Simulation summary

| crystal | system | theory | remark | O 1s XPS binding energy shift (initial-state approximation) referenced to the mean of all O sites in the defect-free film [eV] | initial-state contribution to the O 1s binding energy shift, referenced to the same atom with no defect present [eV] |
|---|---|---|---|---|---|
| underdense amorphous InGaZnO4 of density 5.24 g/cm³ | O atom (bonded to 1 In, 1 Ga and 2 Zn; 2.54 Å from the defect) at an O vacancy holding two H (charge +2; as one H on metal and a hydroxyl; the missing O was bonded to 2 Ga and 1 Zn; nearest metals Ga at 1.8 Å, Zn at 2.0 Å, Ga at 2.7 Å, Zn at 3.1 Å and Zn at 3.6 Å) | r2SCAN | not checked against measurements; a learned potential made the glass; without the cell's charged background, about 0.2 eV higher per unit of positive charge; with the core hole its sign may differ | 0.65 | 0.53 |